| Compound | Case | Theory | V per cation [Å3] | c/a ratio | Mean wurtzite internal parameter u |
|---|---|---|---|---|---|
| GaN (wurtzite), Li content 8.33% and P content 8.33% of cation sites | stress-free, Ga40Li4P4N48 SQS supercell, one configuration | r²SCAN+rVV10 | 22.25 | 1.631 | 0.3784 |